Q: What does r2SCAN meta-GGA give for Ca substituting for Mg (13-fold site) in Mg5Pd2Cu (space group Pbam) (1 in 20)?
A: The energy of substitution is 0.49 eV.

Task: estimate the r²SCAN+rVV10 result for GaNi$_2$P (010) (space group P2$_1$/c, no. 14) (film thickness 8.4 Å).
Answer: computed band gap 0.00 eV

Q: What does DFT (PBEsol) give for Sn$_3$AuCa$_3$Ge$_2$ (10$\bar{1}$0) (space group P$\bar{6}$2m, no. 189) (film thickness 6.5 Å) (remark: doubtful)?
A: The vacuum work function is 3.18 eV.

Q: What does HSE06 hybrid DFT give for TlInZrBr6 (space group R3)?
A: The computed band gap is 3.10 eV.

Q: What does HSE06 hybrid DFT give for NiTi$_4$Ge$_3$ (space group I4/mcm, no. 140) (remark: doubtful: it includes the strain energy of another functional's geometry)?
A: The formation energy is -0.67 eV/atom.

Q: What does rVV10 give for a free-standing 2D crystal of MnAsS$_4$ (space group C2/m, no. 12) (1L)?
A: The net magnetization is 0.35 Bohr magnetons per atom.

Task: estimate the HSE06 hybrid DFT result for a neutral Te interstitial ($\mathrm{Te_{i}}$) in Cd$_5$STe$_4$ (space group I$\bar{4}$m2, no. 119) (supercell size: 30 atoms).
Answer: computed largest E$_g$ near the Fermi energy 1.177 eV and computed highest occupied to lowest unoccupied eigenvalue gap 1.177 eV

Task: estimate the HSE06 hybrid DFT result for Rh$_8$Nb (100) (space group I4/mmm, no. 139) (film thickness 8.1 Å).
Answer: DOS within ~0.2 eV of E$_F$ 0.854 states/eV per atom

Q: What does r²SCAN+D3(BJ) give for a free-standing 2D crystal of Bi$_2$ScSbTe$_6$ (space group Pm, no. 6) (1L)?
A: The m$_h$* (harmonic average over directions) is 0.573 m_0.

Task: estimate the r2SCAN meta-GGA result for Cr$_3$Ti$_3$HfN$_7$ (space group I4mm, no. 107) (remark: not the ground state).
Answer: formation energy -1.43 eV/atom

Task: estimate the r²SCAN+rVV10 result for Sn$_2$MnO$_2$Cl$_2$ (space group C2/m, no. 12) (remark: not the ground state).
Answer: net magnetization 0.71 Bohr magnetons per atom

Q: What does LC-ωPBE give for MgB$_2$C$_2$ (space group Pnnm, no. 58)?
A: The computed largest E$_g$ near the Fermi energy is 6.965 eV and the computed highest occupied to lowest unoccupied eigenvalue gap is 6.965 eV.

Task: estimate the r2SCAN meta-GGA result for an As-on-Se substitution (AsSe) in NpSbSe (space group P4/nmm, no. 129) (substitution level 1/8).
Answer: DOS within ~0.4 eV of E$_F$ 0.459 states/eV per atom, degree of spin polarisation around E$_F$ 83.14 %, net spin magnetic moment per cell 30.99 μ_B and maximum spin magnetic moment on a single atom 3.730 μ_B

Q: What does DFT (PBEsol) give for Ni$_4$Sn$_2$SeS$_5$ (space group Cm, no. 8)?
A: The computed band gap is 0.00 eV.

Task: estimate the MS-PBEl result for a Rb-on-Ba substitution (RbBa) in IrBa$_2$O$_4$ (space group I4/mmm, no. 139) (substitution level 1/10) (remark: doubtful: it includes the strain energy of another functional's geometry).
Answer: energy of substitution 2.97 eV

Task: estimate the r2SCAN meta-GGA result for Ga$_3$In$_2$P$_3$S$_3$ (space group Pmm2, no. 25).
Answer: formation energy -0.60 eV/atom

Task: estimate the HSE12 result for CoPSe (space group Pbca, no. 61).
Answer: computed band gap 1.82 eV

Task: estimate the r2SCAN meta-GGA result for SnPd$_2$Ti$_2$ (0001) (space group R$\bar{3}$m, no. 166) (film thickness 4.7 Å).
Answer: net magnetization 0.38 Bohr magnetons per atom

Task: estimate the r2SCAN meta-GGA result for a neutral Ca vacancy in CaGa3Al (space group I4mm) (25-atom cell).
Answer: DOS within ~0.4 eV of E$_F$ 0.264 states/eV per atom

Task: estimate the DFT (PBEsol) result for AlNiCo$_2$ (100) (space group I$\bar{4}$m2, no. 119) (film thickness 5.4 Å).
Answer: average nearest-neighbour interatomic distance 2.410 Å, distance between the top and bottom atomic planes of the slab 3.709 Å and separation of the closest pair of atoms 2.378 Å

Q: What does mBEEF give for In$_2$Rh$_4$CaBa (space group P2/m, no. 10)?
A: The computed band gap is 0.00 eV.

Task: estimate the PET-MAD-S 1.6 (machine-learned potential) result for Y$_2$Mg (110) (space group P4/mmm, no. 123) (film thickness 5.2 Å).
Answer: surface energy per unit area 0.93 J m⁻²

Task: estimate the DFT (PBEsol) result for the neutral Rb vacancy (VRb) in TaRb$_2$FrTe$_4$ (space group I$\bar{4}$2m, no. 121) (supercell size: 32 atoms).
Answer: computed largest E$_g$ near the Fermi energy 1.352 eV and computed highest occupied to lowest unoccupied eigenvalue gap 0.000 eV

Task: estimate the HSE06 hybrid DFT result for a neutral W interstitial ($\mathrm{W_{i}}$) in MoW$_4$S$_7$Se$_3$ (space group Cm, no. 8) (supercell size: 30 atoms).
Answer: computed largest E$_g$ near the Fermi energy 0.353 eV and computed highest occupied to lowest unoccupied eigenvalue gap 0.000 eV